Calculated properties

## Ni atom dissolved interstitially in amorphous SiOCN with 11% H content, charge -1, mean over cells' lowest sites
r2SCAN results
remark: the glass is a bond-switching model
Bader charge of Ni: 0.16 e
net spin moment: 1 μB

## baddeleyite-type hafnium oxide, interstitial Ir (Ir_i), charge +2, spin 1/2, about Ci symmetry, nucleus: O with 4 Hf at 2.19 to 2.28 Å, 2.64 Å from the atom with the most spin, mean of 2 alike
r2SCAN on HSE06 geometries results
remark: the sign means little, as η is near 1
quadrupole coupling eQVzz/h of ¹⁷O: -1.75 MHz